DFT results

With r2SCAN molecular dynamics, we obtain for one impact of a neutral 50 eV Ar atom on dimerized Si(100) (2×1) with a single Br chemisorbed on every dimer atom (perpendicular incidence, target point 0.1 Å from the highest Si, line 0.77 Å from Br lying 2.1 Å above the top and 0.10 Å from Si lying at the top, substrate at 0 K, depth zero at the host's highest atom and negative above it) (remark: one trajectory, not a mean) a kinetic energy carried by the projectile 0.8 fs into the trajectory of 50.01 eV, a kinetic energy carried by the projectile 5 fs into the trajectory of 49.97 eV, a kinetic energy carried by the projectile 9.2 fs into the trajectory of 49.28 eV, a kinetic energy carried by the projectile 13.5 fs into the trajectory of 44.69 eV, a kinetic energy carried by the projectile 18.2 fs into the trajectory of 26.52 eV and a kinetic energy carried by the projectile 20.7 fs into the trajectory of 17.00 eV.
With r2SCAN molecular dynamics, we obtain for one impact of a neutral 5 eV O atom on reconstructed amorphous SiO2 with F (incident along the surface normal, aim point 0.1 Å from the topmost Si, trajectory 0.89 Å from F (0.8 Å above the top) and 0.10 Å from Si (0.4 Å below the top), T = 0 K, at peak force on the projectile) (remark: the total energy wasn't well conserved; one trajectory, not a mean; a learned potential made the glass) a projectile KE of 2.53 eV.
Calculations on one impact of a neutral 25 eV Xe atom on bare monoclinic HfO2(-111) (incident along the normal, aimed at a point 0.1 Å from the highest Hf atom, on a line that passes 1.69 Å from O at the top and 0.10 Å from Hf 0.9 Å below the top, slab at 0 K, at the moment of the greatest force on the projectile) with r2SCAN molecular dynamics (remark: the total energy wasn't well conserved; one trajectory, not a mean) yield a projectile KE of 3.26 eV.
Calculations on one impact of a neutral 50 eV Ar atom on GaN(0001) surface with Cl at three-quarter coverage with respect to the top Ga layer (polar angle 0°, incoming line 1.65 Å from Cl (1.8 Å above top) and 1.91 Å from Cl (1.8 Å above top), 0 K substrate, depths below the host's highest atom, negative above it) with r2SCAN molecular dynamics (remark: the total energy wasn't well conserved; one trajectory, not a mean) yield a kinetic energy carried by the projectile 29.9 fs into the trajectory of 7.09 eV, a kinetic energy carried by the projectile 56.2 fs into the trajectory of 1.86 eV, a kinetic energy carried by the projectile 101.9 fs into the trajectory of 1.68 eV, a kinetic energy carried by the projectile 166.7 fs into the trajectory of 1.86 eV and a kinetic energy carried by the projectile 206 fs into the trajectory of 2.31 eV.
Calculations on one impact of a neutral 50 eV Ar atom on bare TiN(100) (incident at 55° from the normal, on a line that passes 1.89 Å from N at the top and 1.72 Å from Ti 0.2 Å below the top, slab at 0 K, depths below the host's highest atom, negative above it) with r2SCAN molecular dynamics (remark: one trajectory, not a mean) yield a kinetic energy carried by the projectile 26.1 fs into the trajectory of 46.35 eV, a kinetic energy carried by the projectile 30.5 fs into the trajectory of 43.57 eV, a kinetic energy carried by the projectile 43 fs into the trajectory of 25.62 eV, a kinetic energy carried by the projectile 60.7 fs into the trajectory of 20.24 eV, a kinetic energy carried by the projectile 86.8 fs into the trajectory of 21.02 eV and a kinetic energy carried by the projectile 106.1 fs into the trajectory of 21.08 eV.
With r2SCAN molecular dynamics, we obtain for one impact of a neutral 50 eV Ar atom on reconstructed clean β-Si3N4(0001) (polar angle 0°, aim offset 0.1 Å from the middle of the largest open gap between the top atoms, incoming line 0.24 Å from N (1.7 Å below top) and 1.54 Å from Si (1.9 Å below top), 0 K substrate, depths below the host's highest atom, negative above it) (remark: one trajectory, not a mean) a kinetic energy carried by the projectile 0.8 fs into the trajectory of 50.02 eV, a kinetic energy carried by the projectile 5 fs into the trajectory of 49.70 eV, a kinetic energy carried by the projectile 9.2 fs into the trajectory of 47.24 eV, a kinetic energy carried by the projectile 13.7 fs into the trajectory of 35.46 eV, a kinetic energy carried by the projectile 19.3 fs into the trajectory of 19.56 eV and a kinetic energy carried by the projectile 27.8 fs into the trajectory of 8.14 eV.
With r2SCAN molecular dynamics, we obtain for one impact of a neutral 50 eV Ar atom on bare (111) face of Cu (55° off-normal incidence, aimed along a line 1.26 Å from one top-layer Cu atom and 0.38 Å from another, substrate temperature 0 K, depths relative to the highest substrate atom, negative above it) (remark: one trajectory, not a mean) a kinetic energy carried by the projectile 26.1 fs into the trajectory of 44.40 eV, a kinetic energy carried by the projectile 30.7 fs into the trajectory of 38.39 eV, a kinetic energy carried by the projectile 41.4 fs into the trajectory of 29.51 eV, a kinetic energy carried by the projectile 56.2 fs into the trajectory of 33.22 eV, a kinetic energy carried by the projectile 71.5 fs into the trajectory of 33.69 eV and a kinetic energy carried by the projectile 86.8 fs into the trajectory of 33.72 eV.
With r2SCAN molecular dynamics, we obtain for one impact of a neutral 25 eV He atom on bare (100) face of W (normal incidence, impact parameters 1.18 and 1.79 Å to two top-layer W atoms, slab at 0 K, depth measured from the topmost host atom, positive inward) (remark: one trajectory, not a mean) a kinetic energy carried by the projectile 0.4 fs into the trajectory of 24.95 eV, a kinetic energy carried by the projectile 2.3 fs into the trajectory of 24.82 eV, a kinetic energy carried by the projectile 4.1 fs into the trajectory of 24.49 eV, a kinetic energy carried by the projectile 6 fs into the trajectory of 23.53 eV, a kinetic energy carried by the projectile 8 fs into the trajectory of 19.37 eV and a kinetic energy carried by the projectile 10.3 fs into the trajectory of 16.76 eV.